DFT results

When gaseous SiHI (name: iodosilylene) is calculated with PBE0-D3(BJ)//ωB97X-D3(BJ) (remark: not checked against measurements), the vertical electron affinity is 1.41 eV, the EA_ad is 1.60 eV and the negative-ion vertical detachment energy is 1.67 eV.